Calculated properties

crystal; symmetry; system; theory; remark; result
isolated Au adatom at a close-packed step edge of V(110); -; -; transition-state theory on RPBE with PBEsol's prefactor; "the same calculation in r2SCAN+rVV10 missed its lab check on barriers; the program warned about an electronic state"; "adatom jump rate per path on the terrace at 25 °C 2.2e+07 s⁻¹; adatom jump rate per path on the terrace at 100 °C 1.9e+08 s⁻¹; adatom jump rate per path on the terrace at 250 °C 2.3e+09 s⁻¹; adatom jump rate per path on the terrace at 400 °C 8.9e+09 s⁻¹"
the gas-phase silylation MoO2(acac)2 + SiHCl3 → MoO2(SiCl3)(acac) + Hacac; -; Hacac: acetylacetone (enol), acac: acetylacetonate; r2SCAN-D4//ωB97X-D3(BJ); "not checked against measurements; a species has a lower, rearranged form"; molar reaction enthalpy ΔrH at T = 298 K 95.0 kJ/mol
(101) surface of α-cristobalite SiO2 with 4.9 Q³ silanols per nm²; -; "reaction O-SiH3* + glycol → O-SiH2(OCH2CH2OH)* + H2 (co-reactant's ligand exchange; following O-H* + SiH3(NiPr2) → O-SiH3* + HNiPr2; the grafted Si is bonded to one O of the surface), 1.63 nm² cell"; r2SCAN+rVV10; -; "highest occupied level of the slab relative to the vacuum level before the reaction -8.12 eV; E_LUMO − E_vac of the slab before reaction -1.52 eV; outward dipole change Δμ per cell (TS − initial surface) 0.48 e Å"
amorphous InGaZnO4 with 6.9 OH per nm²; -; band of the O-H stretch of hydrogen-bonded OH bonded to two Zn (one mode per cell) at the reacting site after the step O-H* + O-ZnEt* → (O)2Zn* + C2H6 (earlier: ZnEt2 binds at O-H and loses Et as C2H6), 1.2 nm² cell; rev-vdW-DF2; "one small patch, and a learned potential made the glass; the product may have lower forms"; average interatomic distance in the bonds that stretch 0.984 Å
layered hexagonal (held flat) AlN with Ga on 8.33% of the cation sites and La on 8.33% of the cation sites; -; stress-free, one quasi-random Al40Ga4La4N48 cell; r2SCAN+rVV10; not checked against measurements; ΔE relative to wurtzite 302.2 meV per formula unit
amorphous indium gallium zinc oxide with an atomic ratio of In:Ga:Zn = 1:1:4; -; "O atom (bonded to 1 In, 1 Ga and 1 Zn; 3.84 Å from the defect) at an O vacancy with one H 2.1 Å away (charge -1; as H on metal; the missing O was bonded to 1 Ga and 2 Zn; the metals nearest to the vacant site are Ga at 1.5 Å, Zn at 1.6 Å, Zn at 1.9 Å, Ga at 3.3 Å and Zn at 3.4 Å)"; DFT (r2SCAN); "not checked against measurements; a learned potential made the glass; it may ionize in a larger cell; metals trap two of the electrons, and in HSE06 such forms are almost never as stable as charge +1; without the cell's charged background, about 0.2 eV higher per unit of positive charge; with the core hole its sign may differ"; "ΔEB(O 1s, initial state) with respect to the pristine-film O average -0.27 eV; initial-state chemical shift of the O 1s XPS binding energy from the same atom's defect-free value -0.06 eV"
wurtzite Zn0.67Mg0.33O with S on 4.17% of the anion sites; -; stress-free, one quasi-random Zn32Mg16O46S2 cell; HSE06 on r2SCAN+rVV10 geometries; this method missed its lab check; calculated E_gap (counting any defect levels) 3.1 eV
Sc(acac)3 adsorbed on Al/Sc-terminated Al3Sc(111) precovered with 2.5 CH3CH(CH2)CH3 per nm²; -; 2.03 nm² cell, acac: acetylacetonate; rev-vdW-DF2; a rough estimate, and no saddle; energy for the molecule to squeeze through the adlayer, with the gas-phase molecule as zero 0.13 eV
Nb2N; P-31m; Ti-for-Nb substitution, rich limits set by the pure elements or spontaneous vacancies, ignoring other compounds; optB86b-vdW on r2SCAN geometries; not checked against measurements; "solution energy of Ti under Nb-rich conditions, relative to bulk Ti -0.73 eV; solution energy of Ti under N-rich conditions, relative to bulk Ti -2.30 eV"
Ni5 adsorbed on clean wurtzite ZnO(10-10); -; lowest form found, unreacted with the surface; rev-vdW-DF2; "the same calculation in r2SCAN+rVV10 missed its lab check; the intact adatom is only metastable"; "energy gain per atom on clustering of isolated adatoms (positive if clustering is favorable) 0.93 eV; adatom detachment energy (one atom, final state an isolated adatom) 1.46 eV"
HCOOH* dissociation to HCOO* and H* on the Rh(211) surface at a Cp precoverage of 1.7 nm⁻²; -; 1.78 nm² cell; r2SCAN+rVV10//rev-vdW-DF2; "the same calculation in rev-vdW-DF2 missed its lab check on clean surfaces' barriers; the search may have missed a lower arrangement of the layer; any barrier to entering the layer is left out; the slab's lower magnetic state isn't used"; ETS − E(gas-phase reactant) -0.90 eV
m-HfO2; -; defect pair of an In-for-Hf substitution and a Li interstitial, charge -1, spin 1/2, about C1 symmetry, nucleus: Hf with 7 O at 2.08 to 2.24 Å, 3.23 Å from the atom with the most spin; r2SCAN on HSE06 geometries; "hardly checked against measurements for such a metal; this charge is never the stable one; the orbital term is left out, and may be large; the isotropic part lacks core polarization"; "isotropic component of the ¹⁷⁷Hf hyperfine tensor -25.2 MHz; axial part (A∥ − A_iso)/2 of the ¹⁷⁷Hf hyperfine tensor 4.56 MHz"
NbSi2; P6222; Au diffusion by exchange with a vacancy, on Si's site, paired with a vacancy of Si; RPBE on r2SCAN geometries; not checked against measurements; Eb(solute–vacancy), with Eb > 0 for attraction 0.21 eV
La,V co-doped antipolar orthorhombic Pbca HfO2 with 6.25% La and 6.25% V on the cation sites; -; stress-free, one quasi-random Hf28La2V2O64 cell; DFT (r2SCAN); not checked against measurements; "shortest cell edge in the pseudocubic setting 5.035 Å; intermediate axis length of the pseudocubic unit cell 5.093 Å; largest pseudocubic lattice parameter 5.249 Å"
one Ar atom on free-standing graphene with a divacancy rebuilt as three pentagons and three heptagons; -; -; transition-state theory on HSE06-D3(BJ) on r2SCAN+rVV10 geometries; "not checked against measurements; bonds of the sheet break open; the path crosses beside the opening; rough, by a factor of ten or more; no tunnelling"; "log10 of the permeation rate per pore in s⁻¹ from the gas at 1 bar and 25 °C -350.1; log10 of the permeation rate per pore in s⁻¹ from the gas at 1 bar and 400 °C -152.1"
clean AlN(10-10) surface; -; "surface Al atom (bonded to 3 N, and to Co of the adsorbate; 0.1 Å above the adsorbate-free surface's top heavy atom) beside reacted dicobalt hexacarbonyl tert-butylacetylene (rearranged), coverage 0.59 per nm²"; r2SCAN ΔSCF on r2SCAN+rVV10 geometries; "its lab check passed, but had no case like this; other products may be lower"; "Al 2p3/2 relative binding energy (substrate line set to zero) 1.01 eV; Al 2p3/2 initial-state shift vs. the substrate line 1.28 eV; final-state term of ΔEB(Al 2p3/2) relative to the substrate peak -0.27 eV"
amorphous InGaO_x (In/Ga = 1/2); -; In atom (bonded to 6 O at 2.07 to 2.50 Å), defect-free, quenched sample 3; LAK on r2SCAN geometries; "such values missed their lab check, which had only other elements; a learned potential made the glass"; indium-115 quadrupolar coupling C_Q -260 MHz
hexagonal GaN; -; Os-for-Ga substitution, charge 0, spin 1/2, about Cs symmetry, nucleus: Ga with 4 N at 1.94 to 1.97 Å, 3.32 Å from the atom with the most spin, mean of 2 alike; hybrid DFT (HSE06); the isotropic part lacks core polarization; "Fermi contact term for ⁶⁹Ga 30.8 MHz; ⁶⁹Ga anisotropic hyperfine parameter b (A∥ = a + 2b) 1.63 MHz"
bare rutile TiO2(110); -; ordered monolayer of the carboxylic acid C12H24O2 (R-COOH → RCOO* + H*, R = undecyl, H* on a surface anion); r2SCAN+rVV10 on rev-vdW-DF2 geometries; "this kind of calculation missed its lab check; sensitive to the slab's thickness; at one density or more, not every molecule is bonded to the surface; at one density or more, protons moved, so the layer isn't quite the equation's product"; grafting density giving the lowest per-molecule energy (of 2.61, 3.49 and 5.23) 2.61 molecules/nm²
amorphous GaZnO_x (Ga/Zn = 1/1); -; "Zn atom (with a share of the trapped electrons; neighbours O at 1.95 and 2.10 Å; nearest metal Zn at 2.48 Å; 1.43 Å from the defect) at an O vacancy (charge 0; the missing O was bonded to 1 Ga and 3 Zn; nearest metals Zn at 1.4 Å, Zn at 1.8 Å, Zn at 2.1 Å, Ga at 2.2 Å and Ga at 3.5 Å)"; LAK ΔSCF on r2SCAN geometries; "not checked against measurements; a learned potential made the glass"; Zn 2p core-level shift (CLS) from the mean Zn binding energy in the pristine film 0.10 eV
second transition state in the aqueous oxidation of the Si-Ge bond of SiH2(OH)-GeH3 (a cluster model of SiGe) by peracetic acid with HF; -; "3 further explicit waters, etchant at 1 mol/L, its parts already together, multistep oxidation; at this point: Si-O forms and H transfer"; ωB97M-V/SMD//B3LYP-D4; -; "bond order (Wiberg) of the Si–Ge linkage to the departing fragment 0.88; IAO charge on the central Si atom 0.97 e; q_IAO(leaving Ge) 0.15 e; Wiberg bond order (WBO) of the forming silicon–oxygen bond 0.22"
monoclinic ZrO2; -; defect pair of an Al-for-Zr substitution and a Ge-for-Zr substitution, in its lowest form at each charge; hybrid DFT (HSE06); not checked against measurements; "ΔE_form at ε_vol = -1.5% (hydrostatic), q = -3, EF at VBM 137 meV; ΔE_form at ε_vol = +1.5% (hydrostatic), q = -3, EF at VBM -84 meV; change in defect formation energy at -2% biaxial strain in the (001) plane for charge state -3, with the Fermi level at the VBM 196 meV; change in defect formation energy at +2% biaxial strain in the (001) plane for charge state -3, with the Fermi level at the VBM -176 meV; formation energy relative to the unstrained crystal at -1% strain under [100] uniaxial stress, charge -3, Fermi energy at the valence band edge 166 meV; formation energy relative to the unstrained crystal at +1% strain under [100] uniaxial stress, charge -3, Fermi energy at the valence band edge -162 meV"
Al7InN8; Cm; Pd-for-In substitution, an ordered alloy; DD-RSH-CAM; less sure for a partly filled d or f shell; "charge-state transition level (−/2−) referenced to the VBM 4.04 eV; charge-state transition level (−/2−) under the CBM 1.18 eV"
vacancy on an O site near the interface of SiO2 with polar-face 4H-SiC (structure model 3); -; 3.2 Å into the amorphous SiO2 from interface 1, the Si face, (0001), of 4H-SiC against SiO2, at a site bonded to 2 Si; hybrid DFT (HSE06); "one site in one model; one charge is only metastable; this method missed its lab check"; "thermodynamic transition level ε(+1/0) relative to the 4H-SiC valence band maximum -0.75 eV; +1/0 transition level below the CBM of 4H-SiC 3.88 eV; Et − Ev (+1/0), a-SiO2 1.87 eV; trap level (+1/0) below EC of a-SiO2 5.61 eV; thermodynamic transition level ε(0/-1) relative to the 4H-SiC valence band maximum 5.67 eV; 0/-1 transition level below the CBM of 4H-SiC -2.53 eV"